When the 121Sb Mössbauer parameters of CdSnSbAs (Cc) is calculated with r2SCAN+rVV10, the Sb isomer shift relative to InSb is -0.06 mm/s. We ran DFT (r2SCAN) on the 121Sb Mössbauer spectrum of La4RuSb (P21/m) and found that its Sb isomer shift relative to InSb is 1.22 mm/s, its eQV_zz(Sb) is 2.18 mm/s, its antimony electric field gradient (Vzz) is -4.97 ×10²¹ V/m² and its Sb quadrupolar asymmetry parameter ηQ is 0.29. When the 121Sb Mössbauer parameters of La3SbAsO (P2_1/m) is calculated with r2SCAN+rVV10, the Sb isomer shift relative to InSb is 1.23 mm/s, the eQV_zz(Sb) is -2.49 mm/s, the antimony electric field gradient (Vzz) is 5.69 ×10²¹ V/m² and the Sb quadrupolar asymmetry parameter ηQ is 0.09. When the 121Sb Mössbauer parameters of lanthanum bismuth antimonide La5Bi2Sb2 (Cmce) is calculated with r2SCAN+rVV10, the Sb isomer shift relative to InSb is 1.17 mm/s, the eQV_zz(Sb) is -2.22 mm/s, the antimony electric field gradient (Vzz) is 5.06 ×10²¹ V/m² and the Sb quadrupolar asymmetry parameter ηQ is 0.83. When the 121Sb Mössbauer parameters of MnRhSbO6 (C2/c) is calculated with DFT (r2SCAN), the Sb isomer shift relative to InSb is 6.73 mm/s, the eQV_zz(Sb) is -2.43 mm/s, the antimony electric field gradient (Vzz) is 5.54 ×10²¹ V/m² and the Sb quadrupolar asymmetry parameter ηQ is 0.36. When the 121Sb Mössbauer parameters of calcium iridium antimonide Ca4IrSb (C2/c) is calculated with DFT (r2SCAN), the Sb isomer shift relative to InSb is 1.11 mm/s, the eQV_zz(Sb) is -3.94 mm/s, the antimony electric field gradient (Vzz) is 8.98 ×10²¹ V/m² and the Sb quadrupolar asymmetry parameter ηQ is 0.01.